Computed values

According to r2SCAN meta-GGA, the neutral V_Ca defect (site 2 of 2) in calcium metagermanate in C2/c (simulation box of 40 atoms) has a total spin magnetic moment of the cell of 2 μB and a largest on-site spin moment of 0.658 μB.
According to OFR2, the Mn_Cu defect in Cu2HgSnTe4 in I-42m (substituted fraction x = 1/8) (remark: doubtful: the moment doesn't fit the electron count, so bands are partly filled on this k-mesh) has a total spin magnetic moment of the cell of 4.742 μB and a largest on-site spin moment of 4.202 μB.